According to r2SCAN+rVV10, F/rutile-TiO2(110) (clean surface) (0.87/nm² coverage) (remark: not checked against measurements; a self-trapped state could be lower; the gap nearly closes, so it's sensitive to the cell and method; depends on the slab's thickness) has a ΔE_ads (negative means binding) of -2.51 eV and an adsorption energy with respect to 1/2 F2(g) of -1.65 eV.
According to PBE0-D3(BJ)//ωB97X-D3(BJ), the gas-phase ion-pair dissociation e⁻ + MnOBr → MnBr⁺ + O⁻ + e⁻ (remark: not checked against measurements) has a thermodynamic energy threshold E_thr at 0 K of 10.31 eV.
According to r2SCAN, a Ga atom (bonded to 4 O; 3.82 Å from the defect) at an O vacancy (charge 0; the missing O was bonded to 3 In; nearest metals In at 1.3 Å, In at 1.9 Å, In at 2.6 Å, In at 3.6 Å and Zn at 3.8 Å) in In-Ga-Zn oxide (amorphous, 3:1:2 metal atomic ratio) (remark: not checked against measurements; a learned potential made the glass; with the core hole its sign may differ) has an initial-state Ga 1s core-level binding energy shift relative to the Ga average in the defect-free film of -0.34 eV and an initial-state Ga 1s core-level binding energy shift relative to the same atom in the defect-free structure of -0.09 eV.
At the ωB97M-V//r2SCAN+rVV10 level, SiH4 adsorbed on monolayer MoS2 (freestanding) (non-dissociative adsorption, θ = 0.72 nm⁻²) (remark: not checked against measurements) shows a ΔE_ads (negative means binding) of -0.23 eV.
According to r2SCAN+rVV10, an adsorbed W cluster of 5 atoms on alpha-cristobalite SiO2 (101) having 4.9 NH2 sites per nm² (energetically best arrangement flat on the substrate) (remark: may include a change of the surface itself; the surface is metastable, as it has a lower form) has a shortest W-W internuclear distance in the cluster of 2.24 Å, a shortest distance to a surface N atom of 2.25 Å, a sum of the Bader charges of the cluster atoms of 0.16 e, a Hirshfeld net spin population N↑ − N↓ of the cluster of 3.6 μ_B and an adhesion energy relative to the free cluster frozen in its supported geometry (positive = bound) of 2.89 eV.
At the PBEsol + defect scattering theory level, ditantalum silicide (#140) (remark: not checked against measurements; spin-orbit coupling would change it) shows a dilute-limit residual resistivity increase per at.% of excess Si, off-stoichiometry accommodated by Si antisites on the Ta sublattice of 34.8 uOhm cm.
At the r2SCAN level, a Zn atom (neighbours O at 1.87, 1.95, 2.02 and 2.11 Å; nearest metal Ga at 2.76 Å; 4.25 Å from the defect) at an O vacancy (charge +1; the missing O was bonded to 2 In and 1 Ga; nearest metals In at 2.1 Å, Ga at 2.5 Å, In at 2.6 Å, Zn at 3.1 Å and In at 4.0 Å) in In-Ga-Zn oxide (amorphous, 1:1:2 metal atomic ratio) (remark: a learned potential made the glass; this form is never the stable one in HSE06) shows a s contribution to the local spin moment in the PAW sphere of 0.007 electrons, a np↑ − np↓ within the atomic PAW sphere of 0.006 electrons and a local d spin magnetization in the PAW sphere of 0.000 electrons.
At the r2SCAN + defect scattering theory level, off-center N_Ni in nickel disilicide (#225) (remark: not checked against measurements; the real crystal may never be dilute in its defects) shows a dilute-limit defect resistivity per at.% of 37.3 μΩ cm per at.%.
At the HSE06 level, the Cl_O defect in a-In-Zn-O (In/Zn = 1/1) (O site originally coordinated by four In atoms at 2.10, 2.14, 2.17 and 2.18 Å) (remark: a learned potential made the glass; not checked against measurements; one site in one model) shows a reaction energy ΔE for V_O (charge 0) + ½Cl2 → filled site (charge +1) with EF at the conduction band minimum (negative if favourable) of -1.55 eV and a reaction energy ΔE for V_O (charge +2) + ½Cl2 → filled site (charge +1) with EF at the conduction band minimum (negative if favourable) of -0.91 eV.
According to LAK on r2SCAN geometries, an O atom (bonded to 4 In at 2.09 to 2.22 Å) in In-Ga-Zn oxide (amorphous, 4:2:3 metal atomic ratio) (defect-free quenched configuration #5) (remark: such values missed their lab check; a learned potential made the glass) has a NQCC C_Q for ¹⁷O of 2.37 MHz.
According to r2SCAN+rVV10, an isolated slab with 6 metal-atom layers built from bulk P42/nmc HfO2 in the (101) orientation (planes indexed in a 3.6 Å × 3.6 Å × 5.2 Å cell, no surface passivation, 1 substitutional Mg (Hf site, top cation layer) and 1 vacant O site per 45 Å² cell) (remark: this method missed its lab check; includes the doped film's leaving its phase; includes the doped film's leaving its phase with the dopants in the middle) has a segregation energy from the film's middle (negative if favorable) of -0.939 eV per Mg.
According to B2GP-PLYP-D3(BJ)//ωB97X-D3(BJ), the gas-phase dissociative ionization e⁻ + GeMe2(iPr) → GeMe2⁺ + iPr + 2 e⁻ (remark: not checked against measurements) has a thermodynamic energy threshold E_thr at 0 K of 9.60 eV.